| compound | symmetry | case | functional | remark | result |
|---|---|---|---|---|---|
| Al3Co7 | C2/m | - | r2SCAN, from the Fermi surface | - | average plasma frequency 5.40 eV |
| Mn2Hf | P6_3/mmc | - | DFT (r2SCAN) | - | E_f -0.17 eV atom⁻¹ |
| Ti3Y4PbO14 | R-3m | (10-17) face | DFT (r2SCAN) | - | surface energy per unit area 1.16 J/m^2 |
| GaMg3N | Pm-3m | (100) face | RPBE | - | H adsorption energy (RPBE) -0.20 eV |
| M-fergusonite terbium niobate | - | - | r2SCAN+rVV10 | 4f moments left out | magnetization M 0.00 μB per atom |
| CsAlTe3 | P21/c | - | r2SCAN+rVV10 | - | E_f -0.79 eV atom⁻¹ |
| CrRbF6 | R-3 | - | r2SCAN+U | - | computed E_gap 0.84 eV |
| NbMg2N3 | P2_1/c | - | DFT (r2SCAN) | - | E_f -1.23 eV atom⁻¹ |
| SrPt3Al2 | P6/mmm | - | DFT (PBEsol) | - | compression modulus 141 GPa |
| VMgO2 | R-3m | neutral oxygen monovacancy (v_O) | r2SCAN+U | - | M_tot(with vacancy) − M_tot(pristine) 0.00 Bohr magnetons |
| zinc aluminum telluride (ZnAl2Te4) | I-42m | (114) face | r2SCAN+rVV10 | - | surface energy per unit area 0.54 J/m^2 |
| In3AgBa6 | Amm2 | - | r2SCAN+rVV10 | - | density 4.99 g/cm3; energy relative to competing phases 62 meV/atom; E_coh 2.82 eV atom⁻¹; total density of states (TDOS) at EF 0.70 per eV per atom |